First-principles data

BaMg1.5Ag0.5Ge2 (space group I4/mmm), random alloy
functional: r2SCAN
volume per atom: 24.2 Å³/atom

TbTaO4 (space group C2/c), Tb on Ta's site
functional: r2SCAN with HSE06 band edges
remark: further charges may be stable
E_ZPL (electron capture, initial charge -1): 4.13 eV
lattice relaxation energy for electron capture by the -1 charge state: 1.08 eV
average phonon energy ⟨ħω⟩ for electron trapping at a defect of charge -1: 47 meV
lower-bound Huang-Rhys factor for capture of an electron by the defect with charge -1: 22.7
classical ΔE_b for nonradiative electron capture at charge -1: 2.16 eV
PL peak position for radiative electron capture by the -1 charge state: 3.05 eV

C8H14ClGaN6S2 (space group #2), vacancy on the Cl sublattice
functional: r2SCAN+rVV10 with HSE06 band edges
no. of unpaired e⁻ (charge +1): 0.00
no. of unpaired e⁻ (charge 0): 1

Ba4Al3Ge5 (10-14) (space group #187), top layer AlGe3, then 4 Ba and, on the other side, top layer Al2Ge2, then 4 Ba
functional: r2SCAN
average surface energy of the two slab faces: 0.57 J m-2
average isotropic surface stress (positive = tensile): 0.9 N/m

Y5Si4 (010) (space group #14), top layer half a layer of Y, then 2 Si, Si, Si, Y, 3 Y, 3 Y, Y, Si, Si, 2 Si and 2 Y
functional: r2SCAN
work function φ: 3.65 eV

Sr2MgBiSb (space group #36), vacancy on the Bi sublattice
functional: r2SCAN+rVV10 with HSE06 band edges
zero-phonon energy for hole capture at a centre of charge 0: 0.98 eV
relaxation energy for hole capture in charge state 0: 0.23 eV
average phonon energy for hole capture in charge state 0: 19 meV
lower bound on the HR factor for hole capture at charge 0: 11.7
classical activation energy for non-radiative capture of a hole by the defect with charge 0: 0.62 eV
E_em (radiative h⁺ capture, initial charge 0): 0.75 eV

YbNi4Cd (space group F-43m), (100) surface, ending in half a plane of Cd over 2 Ni
functional: r2SCAN
m_loc of the uppermost Yb sites: 0.40 μ_B

BaLa2CoS5 (101) (space group #140), top layer half a layer of S, then La
functional: r2SCAN
occupied surface-state energy referenced to the valence band top: 0.36 eV
azimuthally averaged tensile surface stress: 0.3 N/m

BaPtGe1.5Si1.5 (space group #107), disordered solid solution
functional: r2SCAN
average Pt–Ge nearest-neighbor distance: 2.56 Å
average Pt–Si nearest-neighbor distance: 2.47 Å
mean nearest-neighbour Ge–Ge distance: 2.73 Å
average Ge–Si nearest-neighbor distance: 2.69 Å
mean nearest-neighbour Si–Si distance: 2.62 Å

Sc4AsSe4 (110) (space group #87), top layer half a layer of As, then Sc
functional: r2SCAN
azimuthally averaged tensile surface stress: 0.6 N/m

ZnGaAsS (space group #160), Co at the Zn position, in the growth that favours it most
functional: r2SCAN with HSE06 band edges
remark: further charges may be stable
formation energy ΔE_f with the Fermi level at the center of the bandgap: 0.19 eV

CuZn2GaS4 (space group I-42m), Mg on Cu's site, in the growth that favours it most
functional: r2SCAN with HSE06 band edges
formation energy at the VBM for charge state +1: -0.90 eV
formation energy at the VBM for charge state 0: 1.69 eV
formation energy at the VBM for charge state -1: 4.46 eV

chalcopyrite AgAlSe2 (space group I-42d), (101) surface, ending in Ag over Se, from the bulk band edges
functional: r2SCAN
electron affinity (EA): 4.00 eV

CuPdSbS3 (space group #19), H interstitial, in the growth that favours it most
functional: r2SCAN with HSE06 band edges
formation energy ΔE_f with the Fermi level at the center of the bandgap: 1.31 eV

ZrFeSi (space group Pnma), (001) surface, ending in Zr over Si
functional: r2SCAN
out-of-plane displacement of outer zirconium atoms (positive away from the slab centre): -0.06 Å

silicon diphosphate (SiP2O7) (space group #176), F at the O position, site 12i at 0.06 0.33 0.09
functional: r2SCAN with HSE06 band edges
transition level ε(+/−) measured from the VBM: 4.43 eV
transition level ε(+/−) measured down from the CBM: 3.76 eV

AgSiTeO6 (010) (space group #15), top layer Si, then 2 O and 2 O, from the bulk band edges
functional: HSE06
electron affinity (EA): 5.08 eV

MnPO4 (space group Pnma), (110) surface, ending in O over O and P
functional: r2SCAN+U
occupied surface-state energy referenced to the valence band top: 1.01 eV
azimuthally averaged tensile surface stress: -1.4 N/m

2H-WS2 (space group P63/mmc), Ta on W's site
functional: r2SCAN+rVV10 with HSE06 band edges
acceptor ionization energy (0/−): 0.09 eV
transition level ε(0/−) measured down from the CBM: 1.48 eV

strontium orthogermanate (Sr2GeO4) (space group #70)
functional: r2SCAN
nearest-neighbour bond length d(Ge–O): 1.77 Å
nearest-neighbour bond length d(Sr–O): 2.48 Å

Ag2BeSiTe4 (space group #82)
functional: r2SCAN+rVV10
computed minimum direct band gap with spin-orbit coupling: 1.25 eV

AgGaTeSe (space group #9), vacancy on the Se sublattice
functional: r2SCAN+rVV10 with HSE06 band edges
transition level ε(2+/0) measured from the VBM: 0.24 eV
transition level ε(2+/0) measured down from the CBM: 1.05 eV
acceptor ionization energy (0/−): 0.44 eV
transition level ε(0/−) measured down from the CBM: 0.85 eV
transition level ε(−/2−) measured from the VBM: 1.10 eV
transition level ε(−/2−) measured down from the CBM: 0.19 eV

dysprosium(III) iodate (Dy(IO3)3) (space group #14), vacancy on the O sublattice, site 4e at 0.22 0.21 0.82
functional: r2SCAN with HSE06 band edges
remark: further charges may be stable; 4f levels left out
transition level ε(2+/+) measured from the VBM: 1.65 eV
transition level ε(2+/+) measured down from the CBM: 3.25 eV
transition level ε(+/0) measured from the VBM: 2.07 eV
donor ionization energy (+/0): 2.83 eV

Ca4TiN4 (space group #2), vacancy on the Ca sublattice, site 2i at 0.26 0.77 0.52
functional: r2SCAN with HSE06 band edges
no. of unpaired e⁻ (charge -1): 1
no. of unpaired e⁻ (charge -2): 0.00